Simulation summary

At the level of a collision-limit estimate on ωB97M-V//PBE0-D3(BJ), the gas-phase reaction NiCl2(NCMe) → NiCl2 + MeCN (NCMe: acetonitrile) (remark: not checked against measurements) shows a log10(k∞,max/s⁻¹) at 200 °C of 6.3, a log10(k∞,max/s⁻¹) at 300 °C of 8.0 and a log10(k∞,max/s⁻¹) at 400 °C of 9.2.